DFT results

PBEsol run on ordered Sc0.75Al0.25N [C2/m, monoclinic] finished: shortest interatomic distance = 2.119 angstrom
r2SCAN run on Hf3 N6 Ti2 Zr1 [C2/m, monoclinic] finished: shortest interatomic distance = 2.127 angstrom